Relaxed structures from a DFT study of a regular Al-O bond near the interface of SiO2 on the polar faces of Al0.25Ga0.75N

They can include metastable forms and reference structures, such as a clean host or a free molecule. Learned potentials proposed many of the starting structures, and made any amorphous part.

A reaction's end (Al20Ga59H8N75O74Si33), relaxed in HSE06:
269
Lattice="11.4786 0 0 -0.4415 11.4701 0 0.8757 -0.6175 24.9292" pbc="T T T"
N 2.327 8.821 0.441
N 8.505 7.158 0.51
N 4.641 11.053 0.568
N 9.425 4.145 0.663
N 6.262 4.882 0.727
N 3.317 5.704 0.698
N 0.181 6.434 0.684
N 5.439 7.927 0.672
N 7.245 1.898 0.848
N 1.055 3.387 0.822
N 10.772 9.551 0.828
N 1.906 0.418 0.855
N 10.393 1.126 0.908
N 4.155 2.684 0.924
N 7.799 10.321 0.857
Ga 8.051 5.385 1.244
Ga 1.942 7.018 1.245
Ga 10.316 7.7 1.216
Ga 4.115 9.292 1.2
Al 1.072 10.061 1.245
Ga 6.807 0.084 1.333
Ga 3.768 0.841 1.292
Ga 11.175 4.688 1.315
Ga 7.235 8.506 1.299
Al 0.611 1.653 1.433
Ga 9.034 2.384 1.385
Ga 2.809 3.96 1.398
Al 5.041 6.163 1.351
Al 9.511 10.85 1.417
Ga 5.927 3.16 1.476
N 8.065 5.438 3.222
N 5.035 6.211 3.248
N 1.999 7.008 3.224
N 10.302 7.713 3.185
N 7.187 8.478 3.24
N 4.135 9.224 3.194
N 1.126 9.983 3.167
N 6.796 0.089 3.279
N 3.754 0.853 3.259
N 0.649 1.649 3.293
N 8.999 2.405 3.326
N 2.833 3.991 3.329
N 11.195 4.687 3.255
N 9.472 10.795 3.286
N 5.933 3.199 3.385
Ga 1.974 0.331 3.833
Ga 0.192 6.476 3.842
Al 5.451 7.981 3.831
Al 2.409 8.757 3.841
Ga 10.806 9.494 3.822
Ga 10.35 1.125 3.896
Ga 7.236 1.872 3.941
Ga 4.147 2.653 3.917
Ga 1.055 3.44 3.918
Ga 9.425 4.206 3.906
Al 6.35 4.967 3.888
Al 3.289 5.743 3.87
Ga 8.545 7.212 3.863
Ga 7.685 10.275 3.876
Ga 4.598 11.018 3.887
N 5.452 8.019 5.736
N 1.964 0.356 5.776
N 10.346 1.119 5.829
N 1.023 3.455 5.847
N 6.367 4.962 5.776
N 3.265 5.75 5.765
N 0.222 6.451 5.807
N 8.567 7.235 5.811
N 2.432 8.745 5.762
N 10.792 9.506 5.766
N 7.65 10.313 5.828
N 4.625 11.009 5.848
N 7.223 1.84 5.874
N 4.144 2.648 5.856
N 9.483 4.217 5.851
Al 6.794 0.087 6.44
Ga 3.725 0.84 6.435
Ga 0.641 1.637 6.427
Ga 9.013 2.405 6.427
Ga 2.81 3.959 6.423
Al 11.222 4.711 6.442
Ga 5.046 6.231 6.439
Al 1.962 6.982 6.366
Ga 10.348 7.731 6.427
Ga 7.224 8.504 6.43
Al 4.178 9.248 6.391
Ga 1.071 10.045 6.376
Ga 9.456 10.786 6.394
Ga 5.928 3.185 6.454
Ga 8.114 5.459 6.486
N 6.786 0.106 8.337
N 9.007 2.402 8.345
N 11.233 4.702 8.333
N 1.983 6.976 8.253
N 4.226 9.212 8.301
N 1.06 10.127 8.321
N 9.456 10.784 8.327
N 3.699 0.875 8.398
N 0.668 1.606 8.37
N 5.898 3.22 8.409
N 2.844 3.918 8.355
N 8.073 5.436 8.441
N 5.111 6.214 8.411
N 10.34 7.753 8.374
N 7.212 8.476 8.381
Ga 2.382 8.794 8.792
Ga 10.334 1.114 8.921
Al 4.149 2.675 8.899
Ga 7.685 10.28 8.938
Al 1.959 0.385 8.962
Ga 7.24 1.907 8.983
Ga 1.067 3.409 9.015
Ga 9.467 4.179 9
Ga 3.314 5.699 8.975
Ga 0.222 6.492 8.972
Al 5.511 7.962 9.013
Ga 10.783 9.54 8.988
Ga 4.592 11.017 8.957
Al 6.359 4.939 9.099
Ga 8.576 7.228 9.058
N 4.123 2.682 10.742
N 2.329 8.857 10.681
N 10.314 1.135 10.824
N 1.967 0.424 10.924
N 7.282 1.898 10.928
N 9.499 4.124 10.915
N 3.289 5.71 10.918
N 0.332 6.547 10.903
N 5.501 7.978 10.945
N 7.71 10.291 10.858
N 1.028 3.33 10.969
N 8.619 7.224 10.997
N 10.789 9.587 10.982
N 4.546 10.942 10.977
N 6.367 4.9 11.09
Ga 3.793 0.931 11.345
Al 2.094 7.079 11.318
Al 4.066 9.114 11.368
Ga 1.087 10.106 11.394
Ga 6.804 0.095 11.466
Al 0.545 1.57 11.528
Al 9.046 2.382 11.512
Ga 11.274 4.732 11.519
Ga 9.432 10.852 11.465
Ga 5.853 3.05 11.564
Ga 2.804 3.903 11.59
Ga 8.218 5.406 11.643
Ga 7.299 8.523 11.594
Ga 5.036 6.179 11.725
Ga 10.412 7.74 11.703
O 3.264 7.89 12.575
O 5.139 2.09 13.048
O 11.674 0.92 13.117
H 2.893 3.884 13.121
O 6.895 -0.068 13.237
O 9.304 2.13 13.205
H 3.832 7.354 13.201
H 10.53 7.902 13.227
H 2.224 8.794 13.194
O 11.35 5.177 13.271
O 8.664 5.272 13.386
O 7.481 8.912 13.376
O 4.816 6.336 13.684
O 1.855 9.58 13.668
O 9.02 11.04 13.735
Si 10.268 1.063 13.918
Si 7.431 10.393 13.989
Si 10.05 5.254 14.202
Si 5.208 2.35 14.648
O 6.34 3.518 14.845
O 4.1 10.277 14.85
Si 2.784 9.364 15.058
O 3.721 2.755 15.156
O 10.15 4.012 15.229
Si 4.11 6.435 15.165
O 10.046 6.557 15.208
O 3.251 7.827 15.198
O 2.992 5.263 15.298
O 10.632 1.461 15.441
O 5.646 1.087 15.547
O 6.747 10.391 15.476
O 1.149 3.252 15.691
Si 5.25 10.97 15.789
Si 2.677 3.769 15.851
Si 11.061 2.943 15.99
O 7.744 5.569 15.987
Si 7.116 4.062 16.157
O 1.885 9.758 16.3
Si 8.933 6.65 16.356
O 5.098 6.493 16.467
O 8.574 8.229 16.618
O 8.147 2.97 16.748
O 10.8 9.683 16.715
O 5.967 4.197 17.298
O 4.788 10.622 17.299
O 2.954 3.809 17.422
Si 9.36 9.401 17.423
Si 0.775 9.479 17.426
O 10.627 2.998 17.564
O 8.41 10.693 17.658
Si 5.599 5.684 17.809
O 9.47 6.167 17.808
Si 9.08 2.912 18.081
O 0.925 7.988 18.072
O 1.077 10.626 18.525
O 6.923 6.217 18.618
Si 3.064 4.607 18.801
O 4.371 5.571 18.841
Si 5.225 -0.391 18.852
O 8.866 1.54 18.883
O 9.848 9.019 18.93
Si 8.323 0.033 18.979
O 1.781 5.575 18.991
Si 8.447 5.719 18.983
O 4.275 0.914 19.064
O 8.615 4.109 19.082
O 6.739 0.047 19.151
Si 1.335 7.082 19.363
O 4.31 9.81 19.763
O 3.219 3.419 19.865
Si 1.493 -0.34 20.058
Si 3.482 1.855 20.139
O 2.595 7.812 20.053
O 2.003 1.176 20.253
Si 9.808 9.877 20.312
O 8.468 10.761 20.297
O 8.919 6.413 20.352
O 11.569 6.908 20.396
O 11.013 10.928 20.56
Si 3.211 9.13 20.748
O 2.026 10.211 20.951
Si 10.152 7.112 21.124
O 9.881 8.685 21.375
O 4.408 1.906 21.457
O 5.821 -0.256 22.078
O 3.666 8.682 22.247
Si 5.277 1.158 22.571
O 10.116 6.458 22.629
O 6.165 8.622 23.137
O 5.382 4.201 23.205
O 1.602 7.296 23.237
O 11.506 4.263 23.264
O 2.784 4.689 23.326
O 6.458 1.941 23.358
O 10.227 1.905 23.364
O 8.807 4.093 23.37
O 7.408 6.232 23.402
O 1.562 0.843 23.485
O 4.691 6.611 23.532
Ga 6.039 10.358 23.509
O 8.225 -0.584 23.572
O 8.709 8.304 23.635
Si 2.737 8.363 23.558
O 10.347 10.318 23.639
O 4.14 0.651 23.693
Ga 7.043 3.718 23.706
Ga 1.219 5.557 23.66
Si 8.954 6.721 23.719
O 2.033 9.839 23.719
Si 10.235 3.449 23.777
Si 4.23 5.071 23.828
Si 6.167 7.229 23.828
Ga 11.295 0.569 23.855
Si 2.742 -0.067 24.028
Si 8.875 9.837 24.024
H 1.957 2.754 24.728
H 11.589 9.033 24.739
H 8.084 1.25 24.754
H 5.13 2.103 24.842
